Q: What does PBEsol give for the band of the O-H stretch of OH bonded to Si (2 modes per cell) at the reacting site before the step O-H* + SiHCl3 → O-SiHCl2* + HCl on amorphous SiO$_2$ surface with 4.1 OH groups per nm² (A$_{cell}$ = 1.5 nm²) (remark: not checked against measurements; one small patch, and a learned potential made the glass)?
A: The surface-normal component of the infrared intensity per cell is 67 km/mol.

Task: estimate the PBEsol result for the band of the Si-H stretch of SiH3 bonded to Sn (one mode per cell) at the reacting site after the step SiH4(g) → SiH3* + H* (at the two atoms of one dimer (bare Si and bare Sn)) on clean 2×1-reconstructed Si(001) surface (A$_{cell}$ = 2.4 nm²) (remark: not checked against measurements; the product may have lower forms).
Answer: surface-normal component of the infrared intensity per cell 17 km/mol

Q: What does rev-vdW-DF2 give for the band of the scissor of NH2 bonded to Hf and Si (one mode per cell) at the reacting site after the step N-H* + Hf(NEtMe)4 → N-Hf(NEtMe)3* + HNEtMe on β-Si$_3$N$_4$(0001) covered with NH$_2$ (6.0 nm⁻²) and NH (6.0 nm⁻²) (A$_{cell}$ = 1.5 nm²) (remark: not checked against measurements; the product may have lower forms)?
A: The surface-normal component of the infrared intensity per cell is 5.2 km/mol.

Task: estimate the r2SCAN+rVV10 result for the band of the antisymmetric deformation of CH3 bonded to Si (2 modes per cell) at the reacting site after the step SiH3CH3(g) → SiH2CH3* + H* (at two bonded surface atoms (bare Ge and bare Ge)) on otherwise H-covered Ge(110) (1.4 nm² cell) (remark: not checked against measurements; this method's intensities are noisy on Si and Ge, and weak ones by twofold or more; the product may have lower forms).
Answer: surface-normal component of the infrared intensity per cell 2.3 km/mol